DFT results

Within MACE-MPA-0 (machine-learned potential), the neutral Ag vacancy (V_{Ag}) in AgO (P42/mmc) (O-rich case, periodic cell with 32 atoms) is found to have a formation energy of 0.60 eV.
A neutral Si-on-Ge antisite (site 3 of 4) in Ge2Si5 (Imm2) (28-atom cell, Si-rich) was studied in DFT (PBEsol), where its formation energy equals 0.01 eV.
Within r2SCAN meta-GGA, the neutral As vacancy (V_{As}) (site 3 of 6) in GaInAs2 (P3m1) (48-atom supercell, referenced to the pure elements) is found to have a formation energy of 3.05 eV.
Within MACE-MPA-0 (machine-learned potential), a neutral O interstitial in TiNbC2 (P4/mmm) (32-atom cell, from the pure elements) is found to have a formation energy of 1.51 eV.
Within DFT (PBEsol), the neutral N vacancy (V_{N}) (site 2 of 8) in GeSi2N4 (Pm) (28-atom supercell, referenced to the pure elements) (remark: doubtful: it includes the strain energy of another functional's geometry) is found to have a formation energy of 4.25 eV.
Within DFT-LDA, the neutral P vacancy (V_{P}) in Al2AsP (P-4m2) (64-atom supercell, referenced to the pure elements) is found to have a formation energy of 4.27 eV.
A neutral Ag self-interstitial (Ag_{i}) in AgP2 (P21/c) (P-rich case, periodic cell with 24 atoms) was studied in rSCAN (remark: doubtful: it includes the strain energy of another functional's geometry), where its formation energy equals 2.36 eV.
Within r2SCAN+D4, the neutral Si vacancy (V_{Si}) (site 1 of 2) in kyanite (Al2SiO5) (32-atom supercell, referenced to the pure elements) (remark: doubtful: it includes the strain energy of another functional's geometry) is found to have a formation energy of 15.11 eV.
Within PET-OMAD-S (machine-learned potential), neutral La on the Al site (La_{Al}) in AlLaLi2 (Fm-3m) (32-atom supercell, referenced to the pure elements) is found to have a formation energy of 1.13 eV.
Neutral Cd on the Te site (Cd_{Te}) (next to 1 Cd and 3 Zn) in Zn2CdTe3 (P3m1) (24-atom supercell, referenced to the pure elements) was studied in PBEsol+D3(BJ) (remark: doubtful: it includes the strain energy of another functional's geometry), where its formation energy equals 3.42 eV.
The neutral O vacancy (V_{O}) in Zn3MgO4 (I-42m) (referenced to the elemental phases, 32 atoms per supercell, biaxial ε∥ = +2.4% in (001)) was studied in DFT-LDA (remark: doubtful: it includes the strain energy of another functional's geometry), where its formation energy equals 5.44 eV.
Within PET-MAD-S 1.6 (machine-learned potential), neutral W on the Ta site (W_{Ta}) in W3Ta (Fm-3m) (Ta-rich case, periodic cell with 32 atoms) is found to have a formation energy of 0.30 eV.
A neutral In vacancy (site 1 of 2) in In2GaAlN4 (I-4) (32-atom cell, from the pure elements) was studied in DFT (PBE) (remark: doubtful: it includes the strain energy of another functional's geometry), where its formation energy equals 5.07 eV.
Neutral Ge on the Si site (Ge_{Si}) in ZrSi4GeN8 (I-4) (28-atom supercell, referenced to the pure elements) was studied in DFT (PBEsol) (remark: doubtful: it includes the strain energy of another functional's geometry), where its formation energy equals 2.58 eV.
Within PET-OMat-S (machine-learned potential), the neutral Zr vacancy (V_{Zr}) in ZrCl3 (P63/mcm) (Cl-rich case, periodic cell with 24 atoms) (remark: doubtful: it includes the strain energy of another functional's geometry) is found to have a formation energy of -6.90 eV.
A neutral monovacancy (V_{Te}) in trigonal Te (P3221) (27-atom supercell, referenced to the pure elements) was studied in PET-OMat-S (machine-learned potential) (remark: doubtful: it relaxed to a cell whose proportions differ from the given one's by over 8%), where its formation energy equals 0.77 eV. In experiments on Te (P3121), the vacancy formation energy is 0.8 eV (single crystal, approximate, from quenched-in acceptor concentration attributed to vacancies, quenching).